Calculated properties

| crystal | case | method | remark | log10 of the Mo(110)/Si3N4 uptake rate ratio at 550 °C |
|---|---|---|---|---|
| clean Mo(110) vs. a-Si3N4 bearing 4.3 NH2/nm² and 4.3 NH/nm² | initial uptake of MoO2Cl2 after the inhibitor benzenethiol (100 Pa; a full layer wherever it stays), precursor pressure of 10 Pa | transition-state theory on rev-vdW-DF2//r²SCAN+rVV10 (no better than guessing on published processes) | this method missed its lab check on sticking probabilities; first steps on ideal surfaces, not a film's selectivity; one patch of a glass that a learned potential made; the slab has a lower form; this approach missed its lab check on selectivity; uptake on Mo(110) may be too high | 10.0 |